Q: What does HSE06 ΔSCF give for a Si atom (bonded to 1 H at 1.49 Å, 1 O at 1.63 Å and 2 Si at 2.29 to 2.32 Å; bonded to the added H; 2.3 Å into the Si from the interface) at an O vacancy with added H (charge 0; spin moment 1 μB; 1.1 Å into the Si from the interface) in a stack of model 2 of the SiO2/Si(001) interface (remark: atoms' shifts narrowly missed their lab check; one small model of the interface; the mean of any spin-split line; the passivant doesn't stay bonded at the defect; the frozen core made Si's shifts 12% too large in test molecules)?
A: The ΔEB(Si 2p) referenced to the mean EB inside the Si without the defect is 0.69 eV.